Within r2SCAN+rVV10, the band of the O-H stretch of OH bonded to Hf and Si (one mode per cell) at the reacting site after the step Hf-O-H* + GaMe3 → Hf-O-GaMe2* + CH4 (earlier: HfCl4 binds at O-H and loses Cl as HCl, then H2O replaces the grafted group's Cl with OH, releasing HCl (three times)) on α-cristobalite SiO2(101) with 4.9 single silanols per nm² (1.6 nm² cell) (remark: not checked against measurements; the product may have lower forms) is found to have an IR intensity per cell with the field normal to the surface of 16 km/mol.